crystal  symmetry  system  theory  nearest N–Re separation [Å]  N offset from the nearest ideal Re position [Å]
Re  P6_3/mmc  nitrogen interstitial defect, most favorable position, N 6-fold coordinated by Re  r2SCAN meta-GGA  2.05  1.95